DFT results

compound & symmetry & method & remark & highest zone-center phonon frequency [cm-1] \\
\hline
monoclinic potassium magnesium zirconium sulfide (K2MgZrS4) & P2/m & vdW-DF3-opt1 & without LO-TO splitting & 323 \\